Simulation summary

the lanthanum copper tungsten oxide LaCuW2O8 (No. 2) was studied in r²SCAN shifted to the HSE06 gap, where its onset of direct absorption at 1 per μm equals 2.86 eV, its computed onset above band gap equals 0.20 eV, its onset of direct absorption at 10 per μm equals 3.28 eV, its direct absorption at 589 nm equals 0.00 per μm and its efficiency of an ideal solar cell 0.5 μm thick by direct absorption equals 5.5 %.
Ca2LaAu3 (Cmmm) was studied in r2SCAN, where its absorption of a small sphere in water (400 to 700 nm) equals 39 μm²/μm³ and its absorption of a small sphere in water (700 to 1350 nm) equals 5.5 μm²/μm³.
Within r2SCAN, Rh4Ir4Pt (I4/mmm) is found to have an interband ε2 (3 eV) of 16 and an interband ε2 (5 eV) of 4.1.
Within HSE06, the bismuth gold oxide Bi2AuO5 (No. 130) is found to have a computed band gap with spin-orbit coupling of 0.00 eV.
Within r²SCAN+rVV10, C12H12N2O5 (P-1) is found to have a volume of 9.2 Å³ per atom.
Within r2SCAN, ordered Sn0.25Ge0.25Si0.5 (No. 122) is found to have a r2SCAN gap without the coupling of 0.74 eV.
the radium zinc nitride Ra2ZnN2 (No. 139) was studied in r2SCAN, where its field gradient Vzz (N) equals 2.29 ×10²¹ V/m², its field gradient's asymmetry (N) equals 0.00, its quadrupole coupling size (N) equals 1.13 MHz and its highest NQR line (N) equals 0.849 MHz.
Within GW (G₀W₀@r²SCAN), the calcium oxide CaO2 (No. 139) is found to have a computed band gap of 6.42 eV.
Within r²SCAN shifted to the HSE06 gap, the barium lanthanum molybdenum oxide Ba3La2MoO9 (No. 164) is found to have an onset of direct absorption at 1 per μm of 3.58 eV, a computed onset above band gap of 0.18 eV, an onset of direct absorption at 10 per μm of 4.62 eV, a direct absorption at 589 nm of 0.00 per μm and an efficiency of an ideal solar cell 0.5 μm thick by direct absorption of 0.9 %.
intermetallic Ta2VRu (No. 123) was studied in r2SCAN, where its plasma frequency equals 5.04 eV, its rms Fermi velocity equals 5.99 ×10⁵ m/s, its resistivity times mean free path equals 12.1 ×10⁻¹⁶ Ω m², its lowest plasma frequency equals 4.32 eV, its highest plasma frequency equals 5.37 eV and its resistivity times mean free path along best axis equals 10.6 ×10⁻¹⁶ Ω m².
intermetallic YFe2Ga (No. 51) was studied in r2SCAN, where its formation energy equals -0.29 eV per atom.
Within r2SCAN, YCo4Al (P-6m2) is found to have an electrons per atom (filled shells, Y 4d) of 2.3, a band centre from the Fermi level (filled shells, Y 4d) of -2.56 eV, an electrons per atom (filled shells, Co 3d) of 7.8, a band centre from the Fermi level (filled shells, Co 3d) of -2.54 eV, an electrons per atom (filled shells, Al 3p) of 2.5 and a band centre from the Fermi level (filled shells, Al 3p) of -3.34 eV.